DFT results

Within PBE, LiCr2VO6 (R3) is found to have a calculated least direct gap of 0.79 eV. Within r²SCAN, ordered Ba0.5Sr0.5Ga2H2 (P-3m1, #164) is found to have a density of 5.09 g/cm³, an energy above competing phases of 2 meV/atom, a cohesive energy of 2.99 eV/atom and a states at Fermi level of 0.04 per eV per atom.